{"formula": "Cu12As4S13 tennantite", "case": "neutral copper vacancy (VCu), site 12e at 0.22 0 0, Cu-rich", "xc": "r²SCAN", "E_f [eV]": 0.39}
{"formula": "GaCoMn2", "sg": "Imm2", "case": "neutral cobalt vacancy (VCo), Co-rich", "xc": "r²SCAN", "E_f [eV]": 1.27}
{"formula": "zinc monoxide (ZnO)", "sg": "F-43m", "case": "neutral zinc vacancy (VZn), Zn-rich", "xc": "r²SCAN", "E_f [eV]": 6.13}
{"formula": "zinc-blende cadmium monosulfide", "sg": "F-43m", "case": "neutral sulfur vacancy (VS), S-rich", "xc": "r²SCAN", "E_f [eV]": 3.04}
{"formula": "hafnium zirconate (HfZrO4)", "sg": "P-1", "case": "neutral hafnium vacancy (VHf), Hf-rich", "xc": "r²SCAN", "E_f [eV]": 15.33}
{"formula": "Rh3MnLa2Ge4", "sg": "P-4m2", "case": "neutral rhodium vacancy (VRh), site 1c at 0.5 0.5 0.5, Rh-rich", "xc": "r²SCAN", "E_f [eV]": 1.76}
{"formula": "Mo6LaSe8", "sg": "R-3", "case": "neutral selenium vacancy (VSe), site 6c at 0 0 0.24, Se-rich", "xc": "r²SCAN", "E_f [eV]": 2.88}
{"formula": "Sn2Be2As3P", "sg": "C2", "case": "neutral beryllium vacancy (VBe), Be-rich", "xc": "r²SCAN", "E_f [eV]": 2.82}
{"formula": "Ti4FeS8", "sg": "C2/m", "case": "neutral iron vacancy (VFe), Fe-rich", "xc": "r²SCAN", "E_f [eV]": 0.55}
{"formula": "BaSi7N10", "sg": "Pc", "case": "neutral Ba vacancy, Ba-rich", "xc": "r²SCAN", "E_f [eV]": 8.58}
{"formula": "strontium metagermanate (SrGeO3)", "sg": "P-1", "case": "neutral germanium vacancy (VGe), site 2i at 0.0 0.5 0.75, Ge-rich", "xc": "r²SCAN", "E_f [eV]": 7.48}
{"formula": "Zn2Ba2As2O", "sg": "P6_3/mmc", "case": "neutral arsenic vacancy (VAs), As-rich", "xc": "r²SCAN", "E_f [eV]": 3.55}
{"formula": "Ni5O12As2", "sg": "C2", "case": "neutral arsenic vacancy (VAs), As-rich", "xc": "r²SCAN+U", "E_f [eV]": 7.57}
{"formula": "NbTaLi2O6", "sg": "R3", "case": "neutral niobium vacancy (VNb), Nb-rich", "xc": "r²SCAN", "E_f [eV]": 14.44}
{"formula": "cupric tungstate (CuWO4)", "sg": "P-1", "case": "neutral tungsten vacancy (VW), W-rich", "xc": "r²SCAN", "E_f [eV]": 12.18}
{"formula": "dicalcium germanate (Ca2GeO4)", "sg": "Pnma", "case": "neutral oxygen vacancy (VO), site 4c at 0.41 0.25 0.26, O-rich", "xc": "r²SCAN", "E_f [eV]": 4.38}